Simulation summary

compound, space group, case, method, remark, result, measured
trigonal RhCo5Ni4, "P3m1, #156", -1.5% isotropic strain within the (0001) plane, r²SCAN, -, magnetic moment per atom 1.24 μ_B/atom, -
monoclinic Hf6P3Se4S2, "C2/m, #12", -, rev-vdW-DF2, -, average volume per atom 21.3 Å^3/atom, -
monoclinic Bi2InS4I, "C2/m, #12", -3% isotropic strain within the (001) plane, HSE, -, computed energy gap 2.09 eV, -
tetragonal HfFeIr2, "P4/mmm, #123", -, GGA-PBEsol, -, vL (polycrystal) 4.813 km/s; transverse sound velocity vt of the polycrystalline aggregate 2.621 km/s; ΘD (elastic) 356.8 K, -
tetragonal MgLi2SnS4, "I-42m, #121", -, r2SCAN-L, -, effective mass of electrons 0.39 mₑ, -
cubic Mg2RuH6, "Fm-3m, #225", -, WC, -, computed energy gap 3.01 eV, -
tetragonal BaAg2AlTe4, "I-42m, #121", -, GGA-PBEsol, without LO-TO splitting, maximum zone-center phonon frequency (no LO-TO splitting) 302 cm⁻¹, -
X2-Y2SiO5, C2/c, +1.5% biaxial strain in the (010) plane, PET-MAD-S 1.6 (machine-learned potential), -, strain energy Es 4.707 meV atom⁻¹; avg. in-plane stress (+ = tension) 3.615 GPa, -
trigonal MgHg2Te3, "P-3m1, #164", -, HSE, doubtful: it includes the strain energy of another functional's geometry, formation energy -0.32 eV per atom, -
tetragonal Fe2TlS2, "I4/mmm, #139", -, AM05, -, average volume per atom 16.9 Å^3/atom, -
MgSc2HfO, P4/mmm, -, HSE, -, N(E) within ~0.2 eV of EF 0.472 states/eV per atom, -
PtZn7Ni, Fmm2, -, HSE, -, formation energy -0.24 eV per atom, -
ε-FeSi, "P2_13, #198", uniaxially strained by -1.5% along [110], HSE, -, theoretical density 6.681 g cm⁻³; average nearest-neighbor distance 2.235 Å; smallest first-neighbour distance of iron 2.225 Å; distance from Fe to its farthest first-shell neighbor 2.695 Å; mean lateral strain ε_lat 0.320 %, unstrained FeSi (P213): density = 6.1 g/cm³
tetragonal TiAu8, "I4/mmm, #139", -, MACE-MPA-0 (machine-learned potential), without LO-TO splitting, maximum zone-center phonon frequency (no LO-TO splitting) 171 cm⁻¹, -
orthorhombic BeZnGe2N4, "Ama2, #40", -, HSE, -, theoretical density 5.563 g cm⁻³; average nearest-neighbor distance 1.849 Å; unit-cell edge length a 6.170 Å; b-axis length 6.179 Å; c-axis lattice parameter 8.633 Å, -
rhombohedral La2SnBr2, "R-3m, #166", -, r2SCAN+D3(BJ), -, computed min. direct gap 0.643 eV, -